DFT results

Task: estimate the PBEsol result for the (112̄0) surface of NiCuAl₃ in #156 (film 8.1 angstroms in thickness).
Answer: average nearest-neighbour interatomic distance 2.406 Å, slab thickness d between the centres of the outermost atoms 6.264 Å and shortest interatomic distance 2.336 Å

Q: What does LDA give for the (010) surface of beta-tungsten diphosphide (film 5.5 angstroms in thickness)?
A: The average nearest-neighbour interatomic distance is 2.293 Å, the slab thickness d between the centres of the outermost atoms is 4.556 Å and the shortest interatomic distance is 2.215 Å.

Q: What does r²SCAN give for the (112̄0) surface of ordered Sn₀.₈Ge₀.₂Se₀.₂Te₀.₈ in #160 (film 6.5 angstroms in thickness)?
A: The average nearest-neighbour interatomic distance is 2.772 Å, the slab thickness d between the centres of the outermost atoms is 4.327 Å and the shortest interatomic distance is 2.518 Å.

Task: estimate the PBEsol result for the (100) surface of CaMnSi in #129 (film 9.7 angstroms in thickness).
Answer: average nearest-neighbour interatomic distance 2.509 Å, slab thickness d between the centres of the outermost atoms 8.151 Å and shortest interatomic distance 2.265 Å

Task: estimate the PBE result for the (10-10) surface of NiAs-type CrSb in P63/mmc (7.0 Å film).
Answer: average nearest-neighbour interatomic distance 2.713 Å, slab thickness d between the centres of the outermost atoms 5.753 Å and shortest interatomic distance 2.708 Å

Q: What does PBE give for the (100) surface of Ni₂Au in #12 (film 19.6 angstroms in thickness)?
A: The average nearest-neighbour interatomic distance is 2.555 Å, the slab thickness d between the centres of the outermost atoms is 17.51 Å and the shortest interatomic distance is 2.474 Å.

Task: estimate the PBE result for the (100) surface of cobalt monoboride in #62 (film 7.7 angstroms in thickness).
Answer: average nearest-neighbour interatomic distance 1.925 Å, slab thickness d between the centres of the outermost atoms 6.658 Å and shortest interatomic distance 1.802 Å

Task: estimate the PBEsol result for the (110) surface of zinc-blende indium(III) antimonide in #216 (film 11.5 angstroms in thickness).
Answer: average nearest-neighbour interatomic distance 2.803 Å, slab thickness d between the centres of the outermost atoms 9.758 Å and shortest interatomic distance 2.785 Å